crystal	symmetry	theory	result
KRhF6	R-3, no. 148	r²SCAN	EFG tensor eigenvalue Vzz for F 17.8 ×10²¹ V/m²; ηQ(F) 0.45
Hf3V2Ga6	Pmmn, no. 59	r²SCAN	EFG tensor eigenvalue Vzz for V 4.59 ×10²¹ V/m²; ηQ(V) 0.67; modulus of the vanadium nuclear quadrupole coupling e²Qq/h 5.77 MHz; position of the highest-frequency peak in the vanadium NQR spectrum 1.18 MHz
La3SnSb	Cmmm, no. 65	r2SCAN+rVV10	EFG tensor eigenvalue Vzz for Sn -7.72 ×10²¹ V/m²; ηQ(Sn) 0.98; EFG tensor eigenvalue Vzz for Sb -6.07 ×10²¹ V/m²; ηQ(Sb) 0.12; modulus of the antimony nuclear quadrupole coupling e²Qq/h 79.8 MHz; position of the highest-frequency peak in the antimony NQR spectrum 23.9 MHz
PbAs2O4	P21/c	r²SCAN	EFG tensor eigenvalue Vzz for Pb -30.0 ×10²¹ V/m²; ηQ(Pb) 0.32
C10H6Br2Cl4CuN2	C2/c, no. 15	r2SCAN+rVV10	EFG tensor eigenvalue Vzz for Cu -9.43 ×10²¹ V/m²; ηQ(Cu) 0.40; modulus of the copper nuclear quadrupole coupling e²Qq/h 50.2 MHz; position of the highest-frequency peak in the copper NQR spectrum 25.7 MHz; EFG tensor eigenvalue Vzz for N -5.09 ×10²¹ V/m²; ηQ(N) 0.27
RbSrSiO3(OH)	P21	r²SCAN	EFG tensor eigenvalue Vzz for Rb 5.30 ×10²¹ V/m²; ηQ(Rb) 0.96; modulus of the rubidium nuclear quadrupole coupling e²Qq/h 17.1 MHz; position of the highest-frequency peak in the rubidium NQR spectrum 9.78 MHz; EFG tensor eigenvalue Vzz for Sr -7.45 ×10²¹ V/m²; ηQ(Sr) 0.94
LaYNiCu	Amm2, no. 38	r²SCAN	EFG tensor eigenvalue Vzz for La -4.34 ×10²¹ V/m²; ηQ(La) 0.01; modulus of the lanthanum nuclear quadrupole coupling e²Qq/h 21.6 MHz; position of the highest-frequency peak in the lanthanum NQR spectrum 4.63 MHz; EFG tensor eigenvalue Vzz for Y 2.63 ×10²¹ V/m²; ηQ(Y) 0.02
Sr4ZnGa	P-1, no. 2	r²SCAN	EFG tensor eigenvalue Vzz for Zn -2.55 ×10²¹ V/m²; ηQ(Zn) 0.77; modulus of the zinc nuclear quadrupole coupling e²Qq/h 7.53 MHz; position of the highest-frequency peak in the zinc NQR spectrum 2.07 MHz; EFG tensor eigenvalue Vzz for Ga -4.14 ×10²¹ V/m²; ηQ(Ga) 0.67